At the DFT-r2SCAN level, monoclinic Li4ZrTiO6 (space group C2) shows an atomic volume of 9.3 A^3/atom.